Simulation summary

[DFT-r2SCAN] hafnium zirconium nitride Hf2ZrN2 (space group No. 166), (01-12)-oriented surface, terminated by Hf over N: surface energy σ = 2.38 J m⁻²
[r2SCAN+U] strontium iron tantalum oxide Sr2FeTaO6 (space group No. 14), (010)-oriented surface, terminated by 2 O over Sr2FeTaO2: surface energy σ = 1.41 J m⁻²
[DFT-r2SCAN] CmPt2 (space group No. 227), (100)-oriented surface, terminated by a half-occupied layer of Cm over 2 Pt: surface energy σ = 1.51 J m⁻²
[r2SCAN+rVV10] yttrium carbide Y3C (space group No. 71), (011)-oriented surface, terminated by a half-occupied layer of Y over Y and C: surface energy σ = 1.12 J m⁻²
[DFT-r2SCAN] 6H-perovskite Ba3BiRu2O9, (001)-oriented surface, terminated by a half-occupied layer of Bi over O: surface energy σ = 0.58 J m⁻²
[DFT-r2SCAN] tin vanadium oxide SnV2O6 (space group No. 162), (0001)-oriented surface, terminated by a half-occupied layer of Sn over 3 O: surface energy σ = 0.60 J m⁻²
[DFT-r2SCAN] palladium silicide Pd4Si (space group No. 65), (001)-oriented surface, terminated by a half-occupied layer of Pd over Pd2Si: surface energy σ = 1.65 J m⁻²
[DFT-r2SCAN] barium zirconium titanium oxide Ba2ZrTiO6 (space group No. 225), (210)-oriented surface, terminated by a half-occupied layer of Ba2O2 over ZrTiO4: surface energy σ = 1.30 J m⁻²
[DFT-r2SCAN] shimazakiite-4O (calcium pyroborate), (100)-oriented surface, terminated by CaO2 (out of Ca2BO4) over B, a half-occupied layer of O, BO (out of Ca2BO4), Ca2O3 (out of Ca2BO4), B, a half-occupied layer of O, CaBO2 (out of Ca2BO4) and Ca2BO4: surface energy σ = 0.69 J m⁻²
[DFT-r2SCAN] Cu2RuO5 (space group C2/m), (11-1) surface, ending in O over half a plane of Cu and O: surface energy σ = 0.41 J m⁻²
[DFT-r2SCAN] chromium manganese arsenide CrMnAs (space group No. 129), (001)-oriented surface, terminated by Mn over As: surface energy σ = 0.83 J m⁻²
[DFT-r2SCAN] LaLuO3 (lanthanum lutetium oxide) (space group No. 62), (010)-oriented surface, terminated by a half-occupied layer of LaO over O: surface energy σ = 1.73 J m⁻²